Simulation summary

An inhibitor layer of imidazole (bound by imidazole → C3H3N2* + ½ H2) on clean copper (111) surface (1.48 nm² surface unit cell) was studied in optB88-vdW//r2SCAN+rVV10 (remark: r2SCAN+rVV10 missed its lab check on layers' densities and losses), where its stepwise reaction energy per added molecule for a coverage increase from 4 to 4.7 molecules/nm² equals -0.40 eV, its stepwise reaction energy per added molecule for a coverage increase from 4.7 to 5.4 molecules/nm² equals -0.40 eV, its stepwise reaction energy per added molecule for a coverage increase from 5.4 to 6.1 molecules/nm² equals -0.14 eV and its stepwise reaction energy per added molecule for a coverage increase from 6.1 to 6.7 molecules/nm² equals 1.50 eV.
Within optB88-vdW//r2SCAN+rVV10, an inhibitor layer of HCOOH (bound by HCOOH → CHO2* + ½ H2) on clean molybdenum (110) surface (1.54 nm² surface unit cell) (remark: r2SCAN+rVV10 missed its lab check on layers' densities and losses) is found to have a stepwise reaction energy per added molecule for a coverage increase from 0 to 0.7 molecules/nm² of -2.20 eV, a stepwise reaction energy per added molecule for a coverage increase from 0.7 to 1.3 molecules/nm² of -2.27 eV, a stepwise reaction energy per added molecule for a coverage increase from 1.3 to 2 molecules/nm² of -2.12 eV, a stepwise reaction energy per added molecule for a coverage increase from 2 to 2.6 molecules/nm² of -2.24 eV, a stepwise reaction energy per added molecule for a coverage increase from 2.6 to 3.9 molecules/nm² of -2.09 eV and a stepwise reaction energy per added molecule for a coverage increase from 3.9 to 5.2 molecules/nm² of -2.10 eV.
An ordered monolayer of the thiol C8H18S (R-SH → RS* + ½ H2, R = octyl) on bare Rh(111) was studied in BEEF-vdW on rev-vdW-DF2 geometries (remark: not checked against measurements; a small difference, which magnifies errors), where its incremental reaction energy per added molecule (4.02 → 4.60 nm⁻², negative if exothermic) equals -1.6 eV and its incremental reaction energy per added molecule (4.60 → 5.36 nm⁻², negative if exothermic) equals -2.1 eV.
An inhibitor layer of (dimethylamino)trimethylsilane (bound by SiMe3(NMe2) + H* → SiC3H9* + C2H7N) on amorphous TiO2 with 4.1 OH per nm² (1.46 nm² cell) was studied in ωB97M-V//r2SCAN+rVV10 (remark: r2SCAN+rVV10 missed its lab check on layers' densities and losses; one patch of a glass that a learned potential made), where its stepwise reaction energy per added molecule for a coverage increase from 0 to 0.7 molecules/nm² equals -1.24 eV, its stepwise reaction energy per added molecule for a coverage increase from 0.7 to 1.4 molecules/nm² equals -1.01 eV, its stepwise reaction energy per added molecule for a coverage increase from 1.4 to 2 molecules/nm² equals -1.10 eV, its stepwise reaction energy per added molecule for a coverage increase from 2 to 2.7 molecules/nm² equals -0.94 eV and its stepwise reaction energy per added molecule for a coverage increase from 2.7 to 3.4 molecules/nm² equals -1.02 eV.
An ordered monolayer of the thiol C12H10S (R-SH → RS* + ½ H2, R = biphenyl-4-yl) on bare TiN(100) was studied in r2SCAN+rVV10 on rev-vdW-DF2 geometries (remark: not checked against measurements; a small difference, which magnifies errors), where its incremental reaction energy per added molecule (3.20 → 3.74 nm⁻², negative if exothermic) equals -1.0 eV and its incremental reaction energy per added molecule (3.74 → 4.48 nm⁻², negative if exothermic) equals -0.9 eV.
An ordered monolayer of the thiol C10H5F17S (R-SH → RS* + H*, R = 1H,1H,2H,2H-perfluorodecyl, H* on a surface anion) on clean α-Al$_2$O$_3$(0001) surface was studied in rev-vdW-DF2 (remark: not checked against measurements; a small difference, which magnifies errors), where its incremental reaction energy per added molecule (2.56 → 3.41 nm⁻², negative if exothermic) equals -1.5 eV.
An inhibitor layer of (dimethylamino)dimethyl(octyl)silane (bound by SiMe2(nOct)(NMe2) → SiC11H26N* + CH3*) on clean tungsten (110) surface (1.48 nm² surface unit cell) was studied in rev-vdW-DF2//r2SCAN+rVV10 (remark: r2SCAN+rVV10 missed its lab check on layers' densities and losses; this form may be reached only by further steps), where its stepwise reaction energy per added molecule for a coverage increase from 0 to 0.7 molecules/nm² equals -3.14 eV, its stepwise reaction energy per added molecule for a coverage increase from 0.7 to 1.3 molecules/nm² equals -2.47 eV and its stepwise reaction energy per added molecule for a coverage increase from 1.3 to 2 molecules/nm² equals -0.92 eV.
An inhibitor layer of hexanethiol (bound by HexSH + OH* → C6H13S* + H2O) on amorphous HfO$_2$ surface bearing 6.7 OH groups per nm² (1.19 nm² surface unit cell) was studied in ωB97M-V//r2SCAN+rVV10 (remark: r2SCAN+rVV10 missed its lab check on layers' densities and losses; one patch of a glass that a learned potential made; the full layer is unfavourable at 200 °C and 100 Pa), where its stepwise reaction energy per added molecule for a coverage increase from 3.3 to 4.2 molecules/nm² equals -0.10 eV and its stepwise reaction energy per added molecule for a coverage increase from 4.2 to 5 molecules/nm² equals 0.58 eV.
Within r2SCAN+rVV10 on rev-vdW-DF2 geometries, an ordered monolayer of the silanetriol C4H12O3Si (O-H* + R-Si(OH)3 → O-Si(OH)2R* + H2O, R = butyl) on α-cristobalite SiO2(101) with 4.9 single silanols per nm² (remark: not checked against measurements; the silanes aren't cross-linked; a small difference, which magnifies errors) is found to have an incremental reaction energy per added molecule (2.45 → 4.90 nm⁻², negative if exothermic) of -0.9 eV.
An inhibitor layer of phenol (bound by phenol → C6H5O* + H*, opening a bond of the surface) on a-Si$_3$N$_4$ slab terminated by NH$_2$ (4.3 nm⁻²) and NH (4.3 nm⁻²) (1.16 nm² surface unit cell) was studied in r2SCAN+rVV10 (remark: this method missed its lab check on layers' densities and losses; one patch of a glass that a learned potential made; sensitive to the site; the slab has a lower form), where its stepwise reaction energy per added molecule for a coverage increase from 0 to 0.9 molecules/nm² equals -1.89 eV, its stepwise reaction energy per added molecule for a coverage increase from 0.9 to 1.7 molecules/nm² equals -1.81 eV and its stepwise reaction energy per added molecule for a coverage increase from 1.7 to 2.6 molecules/nm² equals -1.15 eV.
Within rev-vdW-DF2, an ordered monolayer of the thiol C12H26S (R-SH → RS* + H*, R = dodecyl, H* on a surface anion) on bare wurtzite ZnO(10-10) (remark: not checked against measurements; a small difference, which magnifies errors) is found to have an incremental reaction energy per added molecule (2.98 → 3.98 nm⁻², negative if exothermic) of -2.5 eV and an incremental reaction energy per added molecule (3.98 → 4.47 nm⁻², negative if exothermic) of -2.3 eV.
An ordered monolayer of the thiol C12H26S (R-SH → RS* + ½ H2, R = dodecyl) on bare Ag(111) was studied in rev-vdW-DF2 (remark: not checked against measurements; without the metal adatoms that real thiolates bind; a small difference, which magnifies errors), where its incremental reaction energy per added molecule (3.97 → 4.63 nm⁻², negative if exothermic) equals -1.7 eV and its incremental reaction energy per added molecule (4.63 → 5.56 nm⁻², negative if exothermic) equals -1.5 eV.